DFT-PBEsol run on orthorhombic titanium disilicide [Fddd], chemical (antisite) disorder, degree of long-range order η = 0.74, 1 for perfect order, 0 for a random alloy finished: typical nearest-neighbor distance d(Ti–Ti) = 2.90 Å, typical nearest-neighbor distance from Ti to Si = 2.53 Å, typical nearest-neighbor distance d(Si–Si) = 2.49 Å
DFT-PBEsol run on tetragonal titanium trialuminide [I4/mmm], randomly distributed substitutional Al on Ti sites, D0_22 phase, defects on 48% of Ti sites, or 12.0 per 100 total sites (remark: a cell changed shape, which a film might not allow) finished: typical nearest-neighbor distance d(Ti–Ti) = 3.86 Å, typical nearest-neighbor distance from Ti to Al = 2.74 Å, typical nearest-neighbor distance d(Al–Al) = 2.77 Å